Calculated properties

We ran r2SCAN meta-GGA on the SSSF (3,1) on (0001) in silicon carbide (SiC) [P6<sub>3</sub>mc, No. 186] (4H polytype, Zhdanov numbers counted towards the Si face, under 2% compressive biaxial strain in the plane, repeated every 51 Å) (remark: not checked against measurements; a shift away from the gap comes only from the repetition) and found that its calculated band gap narrowing is 0.142 eV, its valence band edge relative to the perfect crystal's is -0.003 eV and its conduction band edge relative to the perfect crystal's is -0.144 eV.

When the reaction CH<sub>2</sub>CCHCH* + O* → CHCHCCH* + OH* on the Rh(111) surface is calculated with harmonic transition-state theory on RPBE//rev-vdW-DF2, the log10 of the forward rate constant in s⁻¹ (200 °C, per site at unit coverages) is -1.6, the log10 of the forward rate constant in s⁻¹ (300 °C, per site at unit coverages) is 1.0, the log10 of the forward rate constant in s⁻¹ (400 °C, per site at unit coverages) is 2.8 and the log10 of the backward rate constant in s⁻¹ (300 °C, per site at unit coverages) is 3.2.

We ran r2SCAN+rVV10//rev-vdW-DF2 on CHC(CF<sub>3</sub>)O* dissociation to CC(CF<sub>3</sub>)O* + H* at the (0001) surface of ruthenium (remark: not checked against measurements) and found that its reaction energy (each species adsorbed separately) is -0.21 eV.

When isopropoxodimethylaluminium adsorbed on a full inhibitor layer of bis(dimethylamino)dimethylsilane (bound by SiMe2(NMe2)2 + H* → SiC4H12N* + C2H7N; 1.8 per nm²) on amorphous Al<sub>2</sub>O<sub>3</sub> surface bearing 7.2 OH groups per nm² (1.11 nm² cell, gas at 10 Pa) is calculated with transition-state theory on rev-vdW-DF2//r2SCAN+rVV10 (remark: not checked against measurements; one patch of a glass that a learned potential made; the slab has a lower form; with estimated vibrations), the log10 of the equilibrium fractional coverage by the intact molecule, ignoring reactions (250 °C) is -1.1.

We ran LAK with a full core hole on r2SCAN geometries on an O atom (neighbours Ga at 1.87 Å (which has 4 O), Ga at 2.04 Å (5 O), Zn at 2.24 Å (5 O), In at 2.25 Å (6 O), Zn at 2.48 Å (3 O); 3.72 Å from the defect) at an O vacancy (charge 0; the missing O was bonded to 1 In and 2 Zn; nearest metals Zn at 1.4 Å, In at 1.7 Å, Zn at 1.8 Å, In at 3.2 Å and Zn at 3.5 Å) in amorphous InGaZnO<sub>4</sub> quenched at 270 K/ps (1 eV broadening, energy scale calibrated to ZnO's measured peak) (remark: such values missed their lab check; a learned potential made the glass; the structure isn't a minimum in HSE06) and found that its onset of the O K-edge absorption (where the cross-section reaches 0.25 Mb) is 532.17 eV, its centroid of the O K-edge absorption (over 528 to 548 eV) is 538.47 eV, its peak energy of the O K-edge absorption (1st of 2 peaks) is 534.6 eV and its peak energy of the O K-edge absorption (2nd of 2 peaks) is 538.8 eV.

We ran r2SCAN+rVV10//rev-vdW-DF2 on tungsten oxytetrafluoride (WOF<sub>4</sub>) [I4, No. 79] (remark: not checked against measurements; has imaginary modes) and found that its harmonic enthalpy of formation at 298 K (from solid W and O2 gas at 1 bar and F2 gas at 1 bar) is -2.793 eV/atom.

When a free-standing (100) film of 6 cation layers cut from polar orthorhombic (Pca21) HfO2 (polar axis c, 1×2 cell, bare, doped with 2 N for O and 1 O vacancy per 51 Å² cell, dopants in the middle layers) is calculated with r2SCAN+rVV10 (remark: not checked against measurements; the doped film is only metastable), the solution energy (taking up NH3 and giving off H2O) is 3.488 eV per N and the magnitude of the change on doping in the vacuum-level step is 0.16 eV.

We ran ωB97M-V/SMD//B3LYP-D4 on aqueous-phase Si–O bond scission in the SiO<sub>2</sub> model cluster Si(OSiH<sub>3</sub>)F<sub>2</sub>-OSiH<sub>3</sub> by H2O with the assistance of F⁻ (3 further explicit waters, etchant at 1 mol/L, associative path) (remark: this method missed its lab check) and found that its electronic energy of the reactant complex relative to the separated reactants is -53.0 kJ/mol, its electronic energy of the first transition state relative to the separated reactants (Si-O forms) is -31.6 kJ/mol, its electronic energy of the first intermediate relative to the separated reactants (adduct) is -54.8 kJ/mol, its electronic energy of the second transition state relative to the separated reactants (H transfer) is -42.2 kJ/mol, its electronic energy of the second intermediate relative to the separated reactants (adduct) is -67.8 kJ/mol and its electronic energy of the third transition state relative to the separated reactants (Si-O breaks and H transfer) is -32.5 kJ/mol.

When gaseous Si(CF3)Cl2⁻ (singlet, anion of: dichloro(trifluoromethyl)silicon) is calculated with ωB97X-D3(BJ), the Hirshfeld charge on the Si atom is -0.07 e, the Hirshfeld charge on the trifluoromethyl ligand is -0.35 e and the Hirshfeld charge on each Cl atom is -0.29 e.

When an O atom (neighbours Zn at 1.99 Å (which has 3 O), In at 2.16 Å (5 O), Zn at 2.16 Å (4 O), In at 2.39 Å (6 O); 2.31 Å from the defect) at an O vacancy holding two H (charge +1; as two H on metals; the missing O was bonded to 2 In and 2 Zn; nearest metals Zn at 2.0 Å, In at 2.0 Å, Zn at 2.2 Å, In at 2.9 Å and Ga at 3.0 Å) in amorphous indium gallium zinc oxide with an atomic ratio of In:Ga:Zn = 1:1:4 is calculated with HSE06 on r2SCAN geometries (remark: a learned potential made the glass; the structure isn't a minimum in HSE06; this form is never the stable one in HSE06), the net s spin on the atom (in its PAW sphere) is 0.008 electrons and the net p spin on the atom (in its PAW sphere) is 0.171 electrons.

When the Si<sub>B</sub> defect in zinc blende boron phosphide (charge +1, no free-carrier scattering) is calculated with HSE06 (partly with r2SCAN force constants) + T-matrix and Boltzmann transport (remark: the same calculation in r2SCAN missed its lab check on dopants that give free carriers), the lattice thermal conductivity at 300 K (1e17 defects/cm³) is 535 W/(m K), the lattice thermal conductivity at 300 K (1e18 defects/cm³) is 526 W/(m K), the lattice thermal conductivity at 300 K (1e19 defects/cm³) is 469 W/(m K), the lattice thermal conductivity at 300 K (1e20 defects/cm³) is 309 W/(m K) and the lattice thermal conductivity at 300 K (1e21 defects/cm³) is 142 W/(m K).

We ran binary-encounter-Bethe (BEB) theory on Hartree-Fock orbitals with an ωB97M-V threshold on gaseous Ir(SiH3)(CO)4 (name: tetracarbonyl(silyl)iridium) (remark: not checked against measurements; Hartree-Fock's electronic state may differ from DFT's) and found that its electron-impact ionization rate coefficient (Maxwellian electrons, kT = 2 eV) is 4.8e-16 m³/s, its electron-impact ionization rate coefficient (Maxwellian electrons, kT = 3 eV) is 3.5e-15 m³/s, its electron-impact ionization rate coefficient (Maxwellian electrons, kT = 5 eV) is 2.2e-14 m³/s and its electron-impact ionization rate coefficient (Maxwellian electrons, kT = 10 eV) is 1.2e-13 m³/s.

We ran optB88-vdW//PBE0-D3(BJ) on the gas-phase reaction Al(N(CH3)2)2I → AlH(N(CH3)2)I + CH3NCH2 (remark: the same calculation in ωB97M-V missed its lab check on main-group barriers; the saddle lies below the separated products) and found that its activation enthalpy at 298 K (one step) is 150.9 kJ/mol.

We ran LAK on r2SCAN geometries on a Zn atom (bonded to 5 O at 2.02 to 2.12 Å) in amorphous In-Ga-Zn oxide (In:Ga:Zn = 3:1:2) (defect-free, quenched sample 4) (remark: such values missed their lab check; a learned potential made the glass) and found that its quadrupole coupling C_Q of ⁶⁷Zn is -18.3 MHz.

When SiH3(NEt2) adsorbed on bare Ge(100), with buckled dimers (p(2×2)) (coverage 0.78 per nm², intact) is calculated with ωB97M-V//r2SCAN+rVV10 (remark: the same calculation in r2SCAN+rVV10 missed its lab check), the adsorption energy (negative if bound) is -1.57 eV.

We ran rev-vdW-DF2//r2SCAN+rVV10 on H2 adsorbed on a full inhibitor layer of pyrrole (bound by pyrrole → C4H4N* + ½ H2; 4.0 per nm²) on bare Cu(111) (1.48 nm² cell) (remark: r2SCAN+rVV10 missed its lab check on layers' densities and losses) and found that its molecular adsorption energy (negative if bound) is -0.07 eV.

We ran DD-r2SCAN on interstitial W in zinc-blende GaAs [F-43m] (in its lowest form at each charge) and found that its transition level above valence band (+2/+1) is 0.44 eV, its pressure coefficient of the transition level's height above the valence band (+2/+1) is -21 meV/GPa and its pressure coefficient of the transition level's depth below the conduction band (+2/+1) is 135 meV/GPa.

We ran LAK on r2SCAN geometries on an O atom (bonded to 2 In and 1 Ga; 3.55 Å from the defect) at an O vacancy holding one H (charge -1; as H on metal; the missing O was bonded to 4 In; nearest metals In at 2.0 Å, In at 2.1 Å, In at 2.2 Å, In at 2.8 Å and Ga at 3.3 Å) in amorphous In-Ga-O with In:Ga = 1:2 (remark: such values missed their lab check; a learned potential made the glass; metals trap two of the electrons, and in HSE06 such forms are almost never as stable as charge +1; the sign means little, as η is near 1) and found that its quadrupole coupling C_Q of ¹⁷O is -3.01 MHz.

We ran RPBE on a vacant Ta site at the Si-terminated (211) facet of Ta<sub>2</sub>Si (structure type CuAl<sub>2</sub>) (ideal cut) (remark: not checked against measurements; another, rearranged cut of this plane is lower; this ideal face wouldn't be stable in equilibrium) and found that its effective formation energy (against the bulk, stoichiometric crystal at 300 °C) is 0.11 eV.

When substitutional Ni on the Mo site in freestanding 2H-MoS<sub>2</sub> monolayer is calculated with HSE06 hybrid DFT (remark: a hybrid suits the metal reservoir poorly; not checked against measurements), the formation energy when neutral (from fcc Ni and bcc Mo) is 5.03 eV.

We ran rev-vdW-DF2 on a vacancy of Se in free-standing monolayer GeSe (puckered) (remark: not checked against measurements) and found that its formation energy when neutral (from solid Se) is 2.01 eV, its formation energy when neutral (Ge-rich) is 1.72 eV and its formation energy when neutral (Se-rich) is 2.01 eV.

We ran transition-state theory on r2SCAN+rVV10 on the ligand transfer F* + TiCl4 → Cl* + TiFCl3, which hands Cl to a top Sn atom (originally bonded to 6 F) on (001) surface of SnF<sub>4</sub> (1.65 nm² cell) (remark: this method missed its lab check on barriers) and found that its log10 of the rate of crossing the barrier in s⁻¹ (from the gas at 1 Torr, per free site, 150 °C) is 1.3, its log10 of the rate of crossing the barrier in s⁻¹ (from the gas at 1 Torr, per free site, 250 °C) is 1.1, its log10 of the rate of crossing the barrier in s⁻¹ (from the gas at 1 Torr, per free site, 350 °C) is 1.0, its log10 of the rate constant of crossing the barrier in s⁻¹ (from the adsorbed state, 150 °C) is 8.1, its log10 of the rate constant of crossing the barrier in s⁻¹ (from the adsorbed state, 250 °C) is 8.8 and its log10 of the rate constant of crossing the barrier in s⁻¹ (from the adsorbed state, 350 °C) is 9.3.

When gaseous TaF4(SMe) is calculated with PBE0-D3(BJ), the dipole moment is 2.28 D, the HOMO energy is -8.06 eV, the calculated HOMO-LUMO gap is 5.41 eV, the zero-point energy is 126.6 kJ/mol, the standard entropy at 298 K is 420 J/(mol K) and the harmonic wavenumber of the strongest infrared band is 696 cm-1.

When a freestanding 3.01-nm-thick (100)-oriented thin film of tungsten (W) [Im-3m, No. 229] (19 atomic layers, 300 K, current along [001], by projection on atomic spheres) is calculated with r2SCAN meta-GGA, the share of the ballistic conductance carried by surface states (over 75% of their weight within 5 Å of the surface) is 28 %.